Computed values

With r2SCAN+rVV10//rev-vdW-DF2, we obtain for MoH2Cp2 adsorbed on Si-terminated tetragonal MoSi2(112) (remark: the same calculation in rev-vdW-DF2 missed its lab check; some starts fell apart, so it may be short-lived) an E_ads (negative if bound) of -1.46 eV and a reaction energy of formation from solid molybdenum, gaseous CH₄ and gaseous H₂ of 11.72 eV. Calculations on an O atom (bonded to 3 In and 1 Ga; 3.32 Å from the defect) at an O vacancy (charge +2; the missing O was bonded to 2 In and 1 Ga; nearest metals In at 2.0 Å, In at 2.2 Å, Ga at 2.3 Å, In at 3.6 Å and Zn at 3.8 Å) in amorphous indium gallium zinc oxide with an atomic ratio of In:Ga:Zn = 10:1:1 with r2SCAN (remark: such values missed their lab check; a learned potential made the glass; includes a lasting rearrangement of the glass) yield a ¹⁷O quadrupole coupling constant (C_Q) of 1.37 MHz and a quadrupole asymmetry parameter η of 0.76. With PBE0-D3(BJ)//ωB97X-D3(BJ), we obtain for the gas-phase dissociation AlMe(SH) → AlMe + SH (remark: not checked against measurements) a bond dissociation energy D_0 of 2.71 eV. With ωB97X-D3(BJ), we obtain for gaseous GaMe2Ph⁺ (doublet, cation of: dimethyl(phenyl)gallium) a ZPVE of 4.391 eV. With LDA, we obtain for perovskite-type SrTiO₃ in which magnesium replaces 1 of the titanium atoms and lanthanum replaces 2 of the strontium atoms in 8 formula units (lowest-energy configuration found, zero stress, space group P1, pseudocubic axes a ≤ b ≤ c, single-domain response at 0 K and constant strain) (remark: the same calculation in r2SCAN+rVV10 missed its lab check; functionals disagree on how polar it is; the cell is polar, so this may be a frozen ferroelectric's response; omits the quantum motion that keeps real SrTiO3 non-polar) an effective k value along a over ±1 MV/cm of 136, a field-induced polarization along a at 1 MV/cm (stiffer sense) of 10.92 μC/cm², an a-axis stored energy density U at 1 MV/cm for the stiffer polarity of 4.49 J/cm³, a field-induced polarization along a at 1 MV/cm (softer sense) of 13.05 μC/cm² and a dielectric energy density under 1 MV/cm applied in the more polarizable sense along a of 5.41 J/cm³. Calculations on [TeO₂(OH)₂]2- in aqueous media (sawhorse geometry, spin singlet) with B3LYP-D4/C-PCM with no outer waters yield a highest normal-mode frequency (harmonic) of 3764 cm⁻¹. With r2SCAN, we obtain for Mg on Cu's site in CuAl [C2/m] (the 4i Cu site whose nearest neighbor is Al at 2.49 Å, cell with β = 125°) a defect relaxation volume (240-site supercell) of 9.6 Å^3, a minimum interatomic distance between the defect atom and Cu of 2.55 angstrom, an off-centre displacement of the Mg defect atom from its site of 0.12 angstrom and a net atomic charge of the Mg defect atom from Bader analysis of 1.56 e. With r2SCAN+rVV10, we obtain for a wurtzite-type Al₀.₆₇Sc₀.₃₃N(0001) capacitor with Co-terminated CoAl(001) electrodes at zero bias (8 cation planes thick, ordered alloy with zigzag chains of the rarer cation, CsCl-type CoAl strained to fit the film, abrupt single-domain model, planes counted from the interface that the polarization points away from) (remark: not checked against measurements) a N(EF) in cation plane 1 of 0.035 per eV per cation, a N(EF) in cation plane 2 of 0.0036 per eV per cation, a N(EF) in cation plane 3 of 0.00043 per eV per cation, a N(EF) in cation plane 4 of 6.4e-05 per eV per cation, a N(EF) in cation plane 5 of 9.8e-05 per eV per cation and a N(EF) in cation plane 6 of 0.00052 per eV per cation.